Computed values

## Ru$_3$As (Pm-3n, no. 223)
SevenNet-0 (machine-learned potential) results
E$_{form}$: 0.20 eV/atom

## InSCl (R3m)
HSE06+D3 results
incompressibility: 22 GPa

## Ti$_3$Au$_3$Zn$_3$Al$_2$Ga (P-1, no. 2)
PET-OMat-S (machine-learned potential) results
cell volume per atom: 16.0 Å3/atom

## Mg$_3$Nb$_2$O$_8$ (C2/m, no. 12), under uniaxial strain of -1% in the [100] direction
HSE06 results
lowest photon energy hν with α ≥ 10 μm⁻¹: 6.408 eV
spectral reflectance at 589 nm: 9.927 %
n(589 nm): 1.920
extinction coefficient at 589 nm: 0.000
n(193 nm): 2.712
extinction coefficient at 193 nm: 0.156